Within r2SCAN, Hf3 Pd4 [R-3] is found to have a volume per atom of 17.6 Å³/atom.
Within r2SCAN, Ir1 Ni1 Sc1 Zn1 [Pmmm] is found to have a volume per atom of 14.2 Å³/atom.
Within r2SCAN, Sc2IrGe2 [C2/m] is found to have an average Sc Bader charge of 1.59 e, an average Ir Bader charge of -1.69 e and an average Ge Bader charge of -0.74 e.
Cr1 Pt7 [Fm-3m] was studied in r2SCAN, where its magnetic moment per atom equals 0.54 μB per atom.
Fr3 Nb1 S3 Te1 [R3m] was studied in r2SCAN+rVV10, where its average QTAIM atomic volume of Fr equals 44.2 Å3, its average QTAIM atomic volume of Nb equals 15.5 Å3, its average QTAIM atomic volume of Te equals 49.1 Å3 and its average QTAIM atomic volume of S equals 39.6 Å3.
Within r2SCAN+rVV10, CaYAuTe3 [Pnma] is found to have an average QTAIM atomic volume of Ca of 14.9 Å3, an average QTAIM atomic volume of Y of 15.9 Å3, an average QTAIM atomic volume of Au of 24.1 Å3 and an average QTAIM atomic volume of Te of 39.9 Å3.
Au1 F8 H2 Tl1 [P-1] was studied in HSE06, where its theoretical min. direct gap equals 2.39 eV, its theoretical band gap with SOC equals 2.03 eV and its theoretical direct band gap with SOC equals 2.29 eV.
double perovskite Ca2CoWO6 was studied in r2SCAN+U, where its electron DOS effective mass equals 9.8 m_e, its effective density of states for electrons at T = 300 K equals 7.7e+20 per cm³, its energy of the next same-spin conduction band above the lowest conduction band equals 0.00 eV, its mh* equals 5.3 m_e, its hole density-of-states effective mass equals 9.8 m_e and its effective density of states for holes at T = 300 K equals 7.6e+20 per cm³.
Within r2SCAN, Bi3VO7 [P-1] is found to have a convex hull distance ΔE_hull of 0.0 meV atom⁻¹, an atomization energy per atom of 4.62 eV/atom, a density ρ of 7.63 g/cm3 and a heat of formation with spin-orbit effects included of -1.641 eV/atom.
Cr5 Fe1 V6 [Immm] was studied in r2SCAN, where its 44 component of the elastic stiffness tensor in Voigt notation equals 45.0 GPa, its 55 component of the elastic stiffness tensor in Voigt notation equals 106 GPa and its 66 component of the elastic stiffness tensor in Voigt notation equals 42.4 GPa.
DyIrGe2 [Immm] was studied in r2SCAN, where its average interband ε₂ between 800 and 2500 nm equals 24.
Within r2SCAN, Co1 Ga1 Ir1 Zr1 [F-43m] (remark: metallic, and in good metals electrons carry most of the heat) is found to have a Pugh ratio (K/G) of 2.71, a longitudinal acoustic velocity of 4.98 km s⁻¹, a sound velocity vT (shear mode) of 2.47 km s⁻¹, a mean sound velocity vm of 2.78 km s⁻¹, a Debye temperature θD of 334 K and a minimum lattice thermal conductivity κ_min of 0.90 W m⁻¹ K⁻¹.